DFT results

| Compound | Symmetry | System | lab value | Functional | Remark | Result |
|---|---|---|---|---|---|---|
| RbMg4SbBi2 | P4/mmm | - | - | r²SCAN+D3(BJ)-ATM | doubtful | mean electronic relative permittivity 8.754; long-wavelength refractive index (mean over directions) 2.959 |
| rhombohedral Cd₂Zn₅Se₇ | R3m | - | - | PBEsol | doubtful | mean electronic relative permittivity 7.608; mean lattice thermal conductivity at 300 K 5.313 W/(m K); lattice thermal conductivity across the c axis at 300 K 5.871 W/(m K); lattice thermal conductivity along the c axis at 300 K 4.196 W/(m K); mean lattice thermal conductivity at 300 K with a single isotope of each element 5.469 W/(m K); long-wavelength refractive index (mean over directions) 2.758 |
| cubic KAgNaIrH₆ | F-43m | - | - | r2SCAN | - | mean electronic relative permittivity 4.281; long-wavelength refractive index (mean over directions) 2.069; birefringence (extraordinary less ordinary index) 0.000 |
| trigonal Be₂CdZn₃Te₆ | P3m1 | - | - | r²SCAN+D3(BJ)-ATM | - | mean electronic relative permittivity 7.476; long-wavelength refractive index (mean over directions) 2.734 |
| tetragonal BaGaAlS₄ | P4/nbm | - | - | r²SCAN+D4 | - | mean electronic relative permittivity 4.372; long-wavelength refractive index (mean over directions) 2.091; birefringence (extraordinary less ordinary index) 0.131 |
| monoclinic K₂Na₂ZrSe₄ | C2/m | - | - | r2SCAN | doubtful | mean electronic relative permittivity 4.975; long-wavelength refractive index (mean over directions) 2.231 |
| Rh2O3(II)-type In₂O₃ | - | +4.5% biaxial strain parallel to (001), zero out-of-plane strain | unstrained In2O3 (Ia-3): refractive index 1.95 (at 1250 nm); unstrained In2O3 (bixbyite, Ia-3): electronic permittivity 4.6 | r2SCAN | doubtful | mean electronic relative permittivity 5.234; long-wavelength refractive index (mean over directions) 2.288 |
| monoclinic Na₂ZnGeSeS₃ | Cm | at the lattice parameters of Na₂ZnSnSeS₃ | - | PBEsol | doubtful | mean electronic relative permittivity 4.907; long-wavelength refractive index (mean over directions) 2.215 |
| CsNa2LaI6 | R3 | - | - | PBEsol | - | mean electronic relative permittivity 3.576; long-wavelength refractive index (mean over directions) 1.891; birefringence (extraordinary less ordinary index) 0.004 |
| orthorhombic Al₃InO₄ | Amm2 | - | - | PBEsol+D3(BJ)-ATM | - | mean electronic relative permittivity 4.596; long-wavelength refractive index (mean over directions) 2.144 |
| cubic LiCa₄B₃N₆ | Im-3m | - | - | r2SCAN | - | mean electronic relative permittivity 4.095; long-wavelength refractive index (mean over directions) 2.024; birefringence (extraordinary less ordinary index) 0.000 |
| monoclinic Ba₄PIBr₄ | Cm | - | - | r2SCAN | - | mean electronic relative permittivity 3.697; long-wavelength refractive index (mean over directions) 1.923 |
| trigonal ScAlWO₆ | P312 | - | - | AK13 | - | mean electronic relative permittivity 4.577; long-wavelength refractive index (mean over directions) 2.139; birefringence (extraordinary less ordinary index) -0.075 |
| orthorhombic Cs₂SeF₂BrCl₃ | Fmm2 | - | - | PBEsol | - | mean electronic relative permittivity 3.199; long-wavelength refractive index (mean over directions) 1.788 |
| Rb2Li2ZrTe4 | C222 | - | - | r2SCAN | - | mean electronic relative permittivity 4.437; long-wavelength refractive index (mean over directions) 2.107 |
| monoclinic Pb₃CdSe₄ | C2/m | - | - | PBEsol | doubtful | mean electronic relative permittivity 19.40; long-wavelength refractive index (mean over directions) 4.405 |
| tetragonal Na₄Be₄AsP₃ | I4mm | - | - | r²SCAN+D3(BJ)-ATM | - | mean electronic relative permittivity 6.812; long-wavelength refractive index (mean over directions) 2.610 |
| monoclinic Lu₂BiAsO₈ | C2 | at the lattice parameters of Lu₂BiSbO₈ | - | PBEsol | doubtful | mean electronic relative permittivity 5.367; long-wavelength refractive index (mean over directions) 2.317 |
| tetragonal Na₂TlNbO₄ | I-42m | - | - | r2SCAN | - | mean electronic relative permittivity 3.628; long-wavelength refractive index (mean over directions) 1.905; birefringence (extraordinary less ordinary index) -0.016 |
| rhombohedral ZnHfO₃ | R3c | - | - | r²SCAN+D3(BJ)-ATM | - | mean electronic relative permittivity 4.380; long-wavelength refractive index (mean over directions) 2.093; birefringence (extraordinary less ordinary index) -0.032 |
| tetragonal Cs₂TeCl₄I₂ | I4/mmm | - | - | LDA | - | mean electronic relative permittivity 4.123; long-wavelength refractive index (mean over directions) 2.030; birefringence (extraordinary less ordinary index) 0.311 |
| monoclinic K₃Sc₃TeSe₅ | Cm | - | - | PBEsol | - | mean electronic relative permittivity 7.049; long-wavelength refractive index (mean over directions) 2.655 |
| rhombohedral Cs₃Ga₃Sb₂AsH₃ | R3 | - | - | PBEsol | doubtful | mean electronic relative permittivity 9.525; long-wavelength refractive index (mean over directions) 3.086 |
| LaYO2H2 | P-4m2 | 2 + 2 superlattice | - | LDA | - | mean electronic relative permittivity 5.047; long-wavelength refractive index (mean over directions) 2.247; birefringence (extraordinary less ordinary index) 0.009 |